Calculated properties

Compound; Symmetry; System; Theory; Remark; ΔE_sub [eV]
tetragonal CsOs2O6; I4_1/amd; N_O, 1-in-24 replacement; SevenNet-l3i5 (machine-learned potential); -; 2.41
trigonal ZrTe2; P-3m1; Br_Te, (0001)-oriented, in-plane biaxial strain of -0.75%, 1 of 18 sites doped; LDA; doubtful: it includes the strain energy of another functional's geometry; -1.33
In3GaAlSb5; R3m; Hf substituting for In (site 2 of 3), 1 in 12; r2SCAN+rVV10; doubtful: it includes the strain energy of another functional's geometry; 1.11
TiTaC2; P4/mmm; Nb substituting for Ti, 1 in 8; PBEsol; -; 0.72
trigonal Sc2Ge2Te5; P-3m1; Sb_Te (next to 6 Ge), 1-in-20 replacement; SevenNet-l3i5 (machine-learned potential); doubtful: it includes the strain energy of another functional's geometry; 0.70
tetragonal ordered W0.75Mo0.25O3; P4; Ta_W (site 3 of 3), 1-in-6 replacement; RPBE; doubtful: it includes the strain energy of another functional's geometry; -0.46
triclinic ordered Ga0.5Al0.5As; P1; S_As (site 4 of 4), 1-in-16 replacement; PBEsol; -; 0.13
AlBN2; P3m1; Sc substituting for Al (site 1 of 2), under -2% of biaxial strain in the (0001) plane (on the ordered crystal's own axes), 1 in 8; PET-OMat-S (machine-learned potential); -; 1.89
orthorhombic Hf3AlN; Cmcm; O_N, 1-in-6 replacement; rSCAN; doubtful: it includes the strain energy of another functional's geometry; -1.33
cubic Hf4C3N; Pm-3m; Ta_Hf (next to 6 C), 1-in-16 replacement; PBEsol; doubtful: it includes the strain energy of another functional's geometry; 0.51
orthorhombic ordered In0.25Al0.75As0.25P0.25Sb0.5; Pmm2; Si_As, 1-in-4 replacement; PET-MAD-S 1.6 (machine-learned potential); -; 1.57
In2Te3; R-3m; Bi substituting for Te (6-fold site), 1 in 21; PBE+D3(BJ); -; 0.77